First-principles data

| formula | case | functional | remark | harmonic ΔG$_{ads}$ at 200 °C, 10 Pa [eV] | harmonic ΔG$_{ads}$ at 300 °C, 10 Pa [eV] | harmonic ΔG$_{ads}$ at 400 °C, 10 Pa [eV] |
|---|---|---|---|---|---|---|
| MeCpH adsorbed on Ir(111) | MeCpH: 1-methylcyclopentadiene | RPBE//rev-vdW-DF2 | the same calculation in rev-vdW-DF2 missed its lab check on binding energies | 0.69 | 1.00 | 1.30 |